gaseous Zr(SiMe3)(OMe)3, name: trimethoxo(trimethylsilyl)zirconium / ωB97M-V//ωB97X-D3(BJ) / portion of the vertically ionised orbital falling outside the shells occupied in the free atoms 4 % / root-mean-square (RMS) radius of the orbital from which the electron is removed in vertical ionization 1.9 angstrom